Formula, Space group, Case, Theory, Remark, Result, measured
A15 HgTi₃, Pm3̄n, -, r2SCAN, -, largest atom-resolved magnetic moment 0.38 μ_B; net magnetization 0.00 T; unsigned degree of spin polarisation at EF 0.00 %; E(lowest non-FM order) − E(FM) -5 meV per magnetic atom, -
ThPd, Cmcm, -, "r2SCAN, intrinsic part, bands filled at 300 K", -, r²SCAN intrinsic SHC for a spin current polarized along its flow direction 316 ħ/e S/cm; r2SCAN SHC 498 ħ/e S/cm, -
Ga₄O₉Sr₃, Cmm2, -, r2SCAN0, -, ΔEf -2.6 eV atom⁻¹, -
FeMg₂Nb₂O₈, C2/c, -, Boltzmann equation in r2SCAN+U, without scattering by spins, "κ_lat anisotropy ratio (max/min) at room temperature from BTE calculations using r2SCAN with a Hubbard U correction 1.50; lattice thermal conductivity along the least conductive direction at room temperature (BTE, r2SCAN+U) 3.86 W/(m K); average lattice thermal conductivity at room temperature (r2SCAN+U) 4.70 W/(m K)", -
YRhGa, Pnma, -, r2SCAN, -, "relative spread of the superconducting gap over the Fermi surface (r2SCAN, with any SOC correction) 39 %; clean-limit London penetration depth (r2SCAN, with any spin-orbit correction) 67 nm; clean-limit coherence length (r2SCAN, with any SOC correction) 222 nm; r2SCAN λ⟨ω²⟩ with spin-orbit correction where applied 114 meV²; α²F-weighted log-average phonon energy from r2SCAN, including any correction for SOC 11.2 meV", -
double perovskite La₂LiO₆Sb, -, (113̄) slab, r2SCAN, -, E_surf 1.1 J m-2, -
ilmenite cadmium titanium oxide, -, -, HSE06 with spin-orbit coupling, -, "m*_DOS,e (n side) 7.66 m_0; calculated smallest vertical gap relative to the band gap Eg 0.11 eV", -
Bi₂Cd, Pnnm, -, r2SCAN, -, ΔEf 0.1 eV atom⁻¹, -
MnPd₇, Fm3̄m, -, r2SCAN+rVV10, -, net magnetization 0.8 μ_B/atom, -
La₂N₂S, C2/c, -, phonons at Γ and the response to a field (r2SCAN+rVV10), -, static relative permittivity supplied to AMSET 24.6; effective phonon energy for polar optical scattering 42 meV, -
TiVO3, R-3, -, r2SCAN, -, calculated density 4.74 g/cm3; signed distance to the hull of all other phases (positive above) -29 meV per atom; cohesive energy per atom 6.56 eV atom⁻¹, -
Hg₂Se₃Zn, Cc, (331̄) slab, r2SCAN+rVV10, -, E_surf 0.4 J m-2, -
Mg₂Te₃Zn, Imm2, "carriers: holes, per-atom: 0.1", r2SCAN, -, r2SCAN superconducting transition temperature at a doping of 0.1 holes per atom 0.4 K; r2SCAN-based critical temperature for superconductivity in anisotropic theory under p-type doping of 0.1 holes per atom 0.5 K; r2SCAN electron-phonon coupling constant λ at a doping of 0.1 holes per atom 0.47; r2SCAN logarithmically averaged phonon energy ħω_log at a doping of 0.1 holes per atom 5.9 meV, -
zincblende aluminium antimonide, -, -, "a thermal average over PBEsol's bands (fitted to HSE06's, with spin-orbit coupling)", -, electron conductivity mass m*c from the HSE06 band structure 0.349 m_0, -
MnO₆SrTe, P312, -, HSE06, -, calculated minimum direct energy gap 4.36 eV; calculated E_gap with SO coupling 4.34 eV, -
Cr8Re, I4/mmm, (100) surface, r2SCAN, -, work function 4.0 eV, -
CsGaS2-mC16, C2/c, -, Boltzmann equation in r2SCAN+rVV10, -, "coherence fraction κC/(κP + κC) at room temperature from r2SCAN BTE calculations 5.23 %; lattice thermal conductivity anisotropy ratio κ_max/κ_min at room temperature (BTE, r2SCAN) 5.68; smallest principal value of the lattice thermal conductivity tensor at room temperature from the Boltzmann transport equation with r²SCAN 0.67 W/(m K); average phonon broadening relative to mode frequency at room temperature from the BTE with the r2SCAN functional 3.54 %; Tr(κL)/3 at room temperature from DFT (r2SCAN) and the Boltzmann transport equation 1.73 W/(m K)", -
Sc3Te2Se, C2/m, -, r2SCAN, -, ⟨ε2^inter⟩ (λ = 800–2500 nm) 27.2; ⟨σ_abs⟩/V over the 700–1350 nm band for a small sphere in H₂O 11.7 μm² per μm³; ⟨σ_abs⟩/V over the 400–700 nm band for a small sphere in H₂O 19.2 μm² per μm³, -
Au₄O₄Sn, P4₂/n, -, "strained cells' levels (r2SCAN, without spin-orbit coupling)", -, deformation potential E_def of the valence band 3.1 eV, -
Cu₂OTi₄, Fd3̄m, -, r2SCAN, the magnetic order is undecided, net magnetization 0.3 μ_B/atom, -
Cd₂MgSSe₂, Cmc2₁, -, r2SCAN+rVV10, -, calculated minimum direct energy gap 1.96 eV, -
MnCo5Ga4, R-3m, (10-11) surface, r2SCAN, -, work function 4.5 eV, -
BiP₅, P2₁, -, r2SCAN, -, volume per atom 22 Å³ per atom, -
CaNb₂O₂₁P₆, C2/m, -, DD-r2SCANH with spin-orbit coupling, -, calculated bandgap 6.0 eV, -
ZrTe4, P4/mcc, (110) surface, r2SCAN+rVV10, -, work function 4.6 eV, -
Ca₅O₁₃V₃, P6₃/m, -, Boltzmann equation in the hybrid HSE06, without scattering by spins, "κL,max/κL,min at room temperature (HSE06, BTE) 1.18; lowest principal lattice thermal conductivity κ_lat at room temperature with the HSE06 hybrid functional 1.85 W/(m K); orientationally averaged κph at room temperature from the BTE with HSE06 force constants 1.96 W/(m K)", -
Ca₃O₁₂PbTi₄, Pm, -, HSE06, -, calculated minimum direct energy gap 3.10 eV; calculated density 5.15 g/cm3; signed distance to the hull of all other phases (positive above) 22 meV per atom, -
ordered Sr₀.₈Ca₀.₂O, R3̄m, -, PBE0, -, electronic contribution to the dielectric constant 3.36; lowest zone-center optical phonon frequency 70 cm⁻¹; highest Γ-point phonon frequency including LO–TO splitting 501 cm⁻¹, -
BeCdSe₂, I4̄2d, -, an optimally tuned hybrid (PBE-based), -, tuned short-range exact-exchange mixing parameter 34.8 %; spread of the WF selected for tuning 2.77 Å², -
Ag₂Zn₃, C2/m, -, "r2SCAN+rVV10, from the Fermi surface", -, directionally averaged Drude plasma energy 8.08 eV, -
As₂Cd₂ISb, C2/c, -, r2SCAN+rVV10, -, net magnetization 0.0 μ_B/atom, -
AlB2-type tantalum diboride, P6/mmm, (101̄1) slab, r2SCAN, -, work function 4.4 eV, TaB2 (P6/mmm): work function 4.09 eV (298 K)